Computed values

amorphous gallium zinc oxide with an atomic Ga:Zn ratio of 1:2, Zn atom (bonded to 4 O; 3.82 Å from the defect) at interstitial H (charge +1; as a hydroxyl; nearest metals Zn at 2.3 Å, Zn at 2.4 Å, Ga at 2.5 Å, Zn at 2.5 Å and Zn at 2.5 Å)
functional: HSE06 on r2SCAN geometries
remark: such values missed their lab check; a learned potential made the glass
⁶⁷Zn NMR quadrupolar coupling parameter C_Q: 29.7 MHz

amorphous In-Zn oxide (In:Zn = 1:2), Zn atom (bonded to 4 O; 3.06 Å from the defect) at an O vacancy (charge +2; the missing O was bonded to 2 In and 2 Zn; nearest metals In at 2.4 Å, Zn at 2.5 Å, Zn at 2.7 Å, In at 2.8 Å and Zn at 2.9 Å)
functional: r2SCAN meta-GGA
remark: such values missed their lab check; a learned potential made the glass; includes a lasting rearrangement of the glass
⁶⁷Zn NMR quadrupolar coupling parameter C_Q: 11.0 MHz
quadrupolar asymmetry parameter η_Q: 0.72

amorphous gallium zinc oxide with an atomic Ga:Zn ratio of 1:5, Zn atom (bonded to 4 O; 3.96 Å from the defect) at interstitial H (charge -1; as H on metal; nearest metals Zn at 1.7 Å, Zn at 1.7 Å, Zn at 2.2 Å, Zn at 2.8 Å and Zn at 3.4 Å)
functional: r2SCAN meta-GGA
remark: such values missed their lab check; a learned potential made the glass; usually not the lowest form at this charge
⁶⁷Zn NMR quadrupolar coupling parameter C_Q: -17.9 MHz
quadrupolar asymmetry parameter η_Q: 0.83

amorphous gallium zinc oxide with an atomic Ga:Zn ratio of 1:1, Zn atom (bonded to 4 O at 1.97 to 2.12 Å), defect-free, quenched sample 8
functional: r2SCAN meta-GGA
remark: such values missed their lab check; a learned potential made the glass; the sign means little, as η is near 1
⁶⁷Zn NMR quadrupolar coupling parameter C_Q: 19.2 MHz
quadrupolar asymmetry parameter η_Q: 0.91